DFT results

Within r2SCAN meta-GGA, the (1 0 0) face of La₂ScTe₂S₂ (I4/mmm, #139) (9.5 Å thin film) is found to have a mean distance to the nearest neighbour of 2.755 Å, a distance between the film's outermost nuclei of 7.804 Å and a shortest distance between two atoms of 2.396 Å.
CsRb2Au3Sb2 (C2/m) was studied in r²SCAN0, where its median energy of the optical transitions equals 4.254 eV.
The (11-20) surface of PdCuSn2 (P-3m1) (8.2 Å film) was studied in r²SCAN+SOC, where its density of states within about 0.2 eV of the Fermi level equals 0.470 states/eV per atom.
intermetallic GdNiAl (P-62m, #189) was studied in r2SCAN meta-GGA, where its density of states within about 0.4 eV of the Fermi level equals 0.674 states/eV per atom, its spin polarisation near the Fermi level equals 7.59 % and its largest spin moment on one atom equals 7.167 μB.
A neutral Co vacancy in intermetallic V₂MoCo (Fm-3m, #225) (periodic cell with 32 atoms) was studied in DFT (PBEsol), where its density of states within about 0.4 eV of the Fermi level equals 1.139 states/eV per atom, its spin polarisation near the Fermi level equals 14.65 %, its net spin moment of the cell equals 4.188 μB and its largest spin moment on one atom equals 0.548 μB.
Neutral antisite Te on the Cd sublattice (next to 4 Se) in ordered Cd₀.₅Hg₀.₅Se₀.₅Te₀.₅ (P3m1, #156) (32-atom supercell, elemental reference states) was studied in DFT-LDA (remark: doubtful: it includes the strain energy of another functional's geometry), where its formation energy equals 1.93 eV.
A neutral Au vacancy (site 1 of 4) in intermetallic Pd₃Au₈ (C2/m, #12) (33-atom supercell, Au-rich conditions) was studied in HSE06 hybrid DFT (remark: doubtful: it includes the strain energy of another functional's geometry), where its formation energy equals 0.97 eV.
The (10-11) face of intermetallic Co₃Al₄ (R-3m, #166) (6.8 Å thin film) was studied in r2SCAN meta-GGA, where its mean distance to the nearest neighbour equals 2.374 Å, its distance between the film's outermost nuclei equals 5.770 Å and its shortest distance between two atoms equals 2.331 Å.